{"formula": "yttrium-doped wurtzite AlN (33.3% of cation sites)", "case": "(0001) growth plane, -3% biaxial strain, disorder represented by a single quasi-random Al32Y16N48 supercell", "xc": "r2SCAN+rVV10", "volume per cation site [Å³]": 24.33, "c/a ratio": 1.644, "mean internal parameter u": 0.3786, "mean in-plane stress (positive if tensile) [GPa]": -7.9}
{"formula": "P21/c monoclinic phase of ZrO2 with Er dopants at 6.25% of cation sites and charge-neutralizing O vacancies at 1.56% of sites", "case": "film constrained in plane to the (001) net of the polar phase, biaxially strained by -2%, own lowest-energy orientation, alloy modeled by one Zr30Er2O63 SQS", "xc": "r2SCAN+rVV10", "volume per cation site [Å³]": 34.38, "mean in-plane stress (positive if tensile) [GPa]": -9.6}